DFT results

bare Nb(110), Cl atom (in Cl4Mo; bonded to Mo, and to 3 Nb of the surface; one of 4 alike) of the adsorbed product of the step MoCl5 → MoCl4* + Cl*, coverage 0.81 per nm² | r²SCAN+rVV10 (remark: the product may have lower forms) | d_Cl-Mo 2.52 angstrom | minimum Cl–Nb bond distance to the substrate 2.64 angstrom | longest Cl–Nb(surf) bond length 2.74 angstrom | vertical offset Δz from the highest non-H atom of the pre-adsorption surface 2.1 angstrom